HfO2 (space group Pca21), Al_Hf–H_i, charge -1, spin 1/2, about C1 symmetry, nucleus: O with 4 Hf at 2.10 to 2.27 Å, 2.27 Å from the atom with the most spin
functional: hybrid DFT (HSE06)
remark: this charge is never the stable one; the electron may be partly the host's own
smallest-magnitude principal value of the ¹⁷O hyperfine tensor: -6.34 MHz
¹⁷O HFC principal value Aii (second largest in magnitude): -6.89 MHz
¹⁷O A-tensor eigenvalue of largest magnitude: -27.1 MHz
core contribution to the ¹⁷O Fermi contact term: 4.47 MHz